Calculated properties

| formula | space group | theory | remark | result | expt. |
|---|---|---|---|---|---|
| Hf2PoBr6 | C2/m | r2SCAN+rVV10 | - | volume 32.3 Å³ per atom | - |
| ZrTiCu | I4mm | r2SCAN | - | energy of formation -0.11 eV per atom | - |
| Li2HoSi2 | I4/mmm | r2SCAN | 4f moments left out | net moment 0.00 μB per atom | - |
| α-AgVO3 | - | r2SCAN+rVV10 | - | density 4.68 g/cm³; energy above competing phases 89 meV/atom; cohesive energy 5.12 eV/atom | AgVO3 (orthorhombic): density = 5200 kg/m³ |